First-principles data

TiN/o-Hf0.5Zr0.5O2/TiN stack in short circuit ((001)-oriented Pca2_1 film, Ti-terminated (111) electrodes), 8 cation planes thick, ordered alloy, rock-salt TiN strained to fit the film, abrupt single-domain model, polarization counted from cubic fluorite, with W in place of all the outermost cations and 1 O added for each outermost cation at its top interface by LDA on r2SCAN+rVV10 geometries (remark: not checked against measurements; sensitive to spin) -> ferroelectric modulation of the two-interface mean electron barrier (P↑ minus P↓) 0.35 eV